First-principles data

| compound | space group | method | remark | Pugh's ductility index (B/G) | longitudinal sound velocity [km s⁻¹] | sound velocity v_T (shear mode) [km s⁻¹] | average speed of sound [km s⁻¹] | Debye temperature T_D [K] | minimum lattice thermal conductivity [W/(m K)] |
|---|---|---|---|---|---|---|---|---|---|
| Sr8ON4 | No. 216 | r²SCAN+rVV10 | - | 2.54 | 4.23 | 2.15 | 2.41 | 246 | 0.56 |
| SrMg2Ga2 | I4/mmm | DFT (r2SCAN) | metallic, and in good metals electrons carry most of the heat | 1.43 | 4.77 | 2.87 | 3.17 | 327 | 0.70 |
| YAl3C3 | No. 194 | DFT (r2SCAN) | - | 1.14 | 9.64 | 6.12 | 6.73 | 863 | 2.3 |
| YAgSeS | No. 4 | DFT (r2SCAN) | - | 2.14 | 4.37 | 2.35 | 2.62 | 273 | 0.62 |
| Sn2Si2O7 | No. 2 | DFT (r2SCAN) | - | 1.90 | 5.96 | 3.31 | 3.69 | 473 | 1.3 |
| YAgAl2 | R-3m | DFT (r2SCAN) | metallic, and in good metals electrons carry most of the heat | 1.71 | 5.51 | 3.16 | 3.51 | 388 | 0.91 |
| Y7ScO12 | No. 15 | DFT (r2SCAN) | - | 2.24 | 7.00 | 3.70 | 4.14 | 505 | 1.3 |
| Gd3CdAlS7 | No. 173 | DFT (r2SCAN) | - | 1.77 | 4.42 | 2.51 | 2.79 | 298 | 0.67 |